Computed values

[PBEsol] Ag substituting for Ni at the Σ5 (310)[001] symmetric tilt grain boundary in CsCl-type NiAl, 1.29 solute atoms per nm² (remark: not checked against measurements): E_seg at the most stable site vs. the same site type in bulk NiAl (negative if bound) = -0.73 eV